First-principles data

According to LC-ωPBE-D3(BJ)/SMD//B3LYP-D4, the aqueous cleavage of the Si-O bond of Si(OH)2-O in the ring Si(OH)2O(SiH2O) (a cluster model of strained SiO2) by two HF (extra explicit H2O: 3, etchant: 1 mol/L, preassociated, mechanism: associative) (remark: this method missed its lab check; in ωB97M-V/SMD it lies below a neighboring minimum, so is no barrier from that side) has a free energy of the second transition state (Si–O bond breaking and 3 hydrogen transfers) with respect to the isolated reactants at 25 °C of -11.1 kJ/mol.
According to r2SCAN-D4/SMD//B3LYP-D4, the aqueous etching reaction in which HF acts with H3PO4 to split the Si–N bond of Si(NHSiH3)2F-NHSiH3 (a model cluster for Si3N4) (extra explicit H2O: 3, etchant: 1 mol/L, preassociated, mechanism: associative) (remark: this method missed its lab check) has a Gibbs free energy of the second transition state (H transfer) relative to the separated reactants at 25 °C of -9.9 kJ/mol.
At the ωB97M-V/C-PCM//B3LYP-D4 level, aqueous oxalic acid attack breaking the Ti-O bond of Ti(OH)3-OTi(OH)3 (TiO2 cluster model) (3 additional explicit H₂O, etchant at 1 mol L⁻¹, path starting with binding of the new group at the metal center) (remark: this method missed its lab check; no saddle was found, so a constrained structure stands in for it; includes the metal's uptake of water; the metal may hold too few waters; forms with a further bridge, which can be much lower, were left out) shows a relative free energy of TS2 at 25 °C (Ti-O bond formation, separated reactants taken as zero) of -0.8 kJ/mol.
According to ωB97M-V/C-PCM//B3LYP-D4, the Sn-O bond-breaking step in wet etching of a tin-oxo resist by aqueous HCl (cluster model Sn(CH3)2(OH)-OSn(OH)2CH3) (3 more waters included explicitly, 1 mol dm⁻³ etchant with its components already associated, metal first takes up the new ligand) (remark: this method missed its lab check; no saddle was found, so a constrained structure stands in for it; includes the metal's uptake of water; the metal may hold too few waters; forms with a further bridge, which can be much lower, were left out) has a ΔG of TS2 vs. separated reactants (Sn–O cleavage, 25 °C) of -41.0 kJ/mol.
At the ωB97M-V/SMD//B3LYP-D4 level, the aqueous etch step in which the Si-O bond of the Sn-silicate cluster SiF3-OSn(OH)3 is acid-hydrolyzed with H3O⁺ (with 3 extra explicit water molecules and 1 M etchant, via an associative route) (remark: this method missed its lab check; a structure keeps a stray imaginary mode; includes the metal's uptake of water; the metal may hold too few waters; forms with a further bridge, which can be much lower, were left out) shows a TS2 free energy vs. free reactants (2 H transfers, 25 °C) of 6.1 kJ/mol.
At the PBE0-D3(BJ)/SMD//B3LYP-D4 level, the aqueous cleavage of the Ge-O bond of Ge(OH)3-OGe(OH)3 (a cluster model of GeO2) by acid hydrolysis with H3O⁺ (4 further explicit waters, etchant at 1 mol/L, associative path) (remark: this method missed its lab check; in ωB97M-V/SMD it lies below a neighboring minimum, so is no barrier from that side; probably too high, as the hydronium must stay beside the bond) shows a Gibbs free energy of the second transition state (H transfer) relative to the separated reactants at 25 °C of 36.7 kJ/mol and a relative Gibbs energy of the third transition state (hydrogen transfer, 25 °C, separated reactants = 0) of 33.7 kJ/mol.
According to ωB97M-V/C-PCM//B3LYP-D4, Si–N bond cleavage by aqueous HF2⁻ in the silicon nitride cluster model Si(NH2)2F-NHSiH3 (with 6 extra explicit water molecules and 1 M etchant, via an associative route) (remark: this method missed its lab check) has a relative free energy of TS2 at 25 °C (Si-O bond formation, separated reactants taken as zero) of 21.7 kJ/mol and a ΔG(TS3, 2 H transfers) vs. separated reactants at 25 °C of 32.1 kJ/mol.
At the PBE0-D3(BJ)/SMD//B3LYP-D4 level, Si-N bond cleavage in Si(OH)F2-NHSiH3 (silicon nitride cluster model) by HO2⁻ in water, O-O bond of HO2⁻ retained (with 3 extra explicit water molecules and 1 M etchant, via an associative route) (remark: this method missed its lab check; in ωB97M-V/SMD it lies below a neighboring minimum, so is no barrier from that side) shows a Gibbs free energy of the second transition state (H transfer) relative to the separated reactants at 25 °C of -6.0 kJ/mol and a ΔG(isolated reactants → Si–N cleavage TS4) at 25 °C of 6.7 kJ/mol.
At the LC-ωPBE-D3(BJ)/SMD//B3LYP-D4 level, rupture of the Hf-O bond in Hf(OH)3-OZr(OH)3, a doped or mixed HfO2 cluster model, by H3PO4 (aq) (3 additional explicit H₂O, etchant at 1 mol L⁻¹, path starting with binding of the new group at the metal center) (remark: this method missed its lab check; in ωB97M-V/SMD it lies below a neighboring minimum, so is no barrier from that side; a structure keeps a stray imaginary mode; includes the metal's uptake of water; the metal may hold too few waters; forms with a further bridge, which can be much lower, were left out) shows a Gibbs free energy of the second transition state (H transfer) relative to the separated reactants at 25 °C of -115.4 kJ/mol.
At the LC-ωPBE-D3(BJ)/SMD//B3LYP-D4 level, the aqueous cleavage of the Si-O bond of Si(CH3)(OH)2-OSiH3 (a cluster model of a low-k organosilicate) by water (2 further explicit waters, in pure water, associative path) (remark: this method missed its lab check; in ωB97M-V/SMD it lies below a neighboring minimum, so is no barrier from that side) shows a Gibbs free energy of the second transition state (H transfer) relative to the separated reactants at 25 °C of 109.2 kJ/mol.
At the r2SCAN-D4/SMD//B3LYP-D4 level, the aqueous H3PO4 etch reaction that breaks the In-O bond of [In(OH)3-OSi(OH)3]⁻ (In-silicate model cluster) (3 additional explicit H₂O, etchant at 1 mol L⁻¹, path starting with binding of the new group at the metal center) (remark: this method missed its lab check; in ωB97M-V/SMD it lies below a neighboring minimum, so is no barrier from that side; includes the metal's uptake of water; the metal may hold too few waters; forms with a further bridge, which can be much lower, were left out) shows a Gibbs free energy of the second transition state (H transfer) relative to the separated reactants at 25 °C of -81.4 kJ/mol.
At the r2SCAN-D4/SMD//B3LYP-D4 level, the aqueous Hf(OH)3-OHf(OH)3 + H3PO4 reaction (Hf–O cleavage, HfO2 cluster model) (2 additional explicit H₂O, etchant at 1 mol L⁻¹, path starting with binding of the new group at the metal center) (remark: this method missed its lab check; in ωB97M-V/SMD it lies below a neighboring minimum, so is no barrier from that side; includes the metal's uptake of water; the metal may hold too few waters; forms with a further bridge, which can be much lower, were left out) shows a Gibbs free energy of the second transition state (H transfer) relative to the separated reactants at 25 °C of -89.2 kJ/mol and a free energy of the fourth transition state (forming the Hf–O bond) with respect to the isolated reactants at 25 °C of -130.4 kJ/mol.